## FeIn₂S₄ in I4₁/amd, Br substitutional on S, 1 in 16
HSE03 results
net spin magnetization integrated over the cell: 15.29 Bohr magnetons
highest spin moment of any atom: 3.325 Bohr magnetons